Calculated properties

Task: estimate the PET-MAD-S 1.6 (machine-learned potential) result for MgZn2C3N6 in C2/m.
Answer: bulk modulus K 112 GPa

Q: What does PBEsol give for Ba₃V₂O₈ in R3̄m (-0.75% uniaxial strain parallel to [11̄00]) (remark: without LO-TO splitting)?
A: The top zone-centre optical mode is 861 1/cm.